formula & space group & theory & result \\
\hline
Ag2 Hf1 O5 Ti1 & Cmm2, No. 35 & r²SCAN & computed direct band gap 0.97 eV \\
Al1 Cu1 Mn2 Te4 & I$\bar{4}$2m, No. 121 & r²SCAN & maximum local magnetic moment 4.32 μ_B; saturation magnetic polarisation J$_s$ 0.00 T; lowest energy among non-FM spin configurations, referenced to FM -72 meV per magnetic atom \\
Al2 Ga1 O6 Sc1 & Pna2$_1$, No. 33 & r²SCAN & bulk modulus 174 GPa \\
Cr2 O4 Sr1 & Pnma, No. 62 & r2SCAN+U & ρ$_{calc}$ 5.53 g cm⁻³; energy relative to competing phases 41 meV/atom \\